Simulation summary

When Hf11Al3B16 [P-6m2] is calculated with r2SCAN meta-GGA, the mass density is 10.33 g cm⁻³, the energy relative to competing phases is 25 meV per atom, the cohesive energy per atom is 6.92 eV per atom and the density of states at the Fermi energy is 0.21 per eV per atom.

When Al$_{3}$GeP$_{2}$ [I-4m2] is calculated with r2SCAN meta-GGA, the mass density is 2.77 g cm⁻³, the cohesive energy per atom is 3.98 eV per atom and the density of states at the Fermi energy is 0.125 per eV per atom.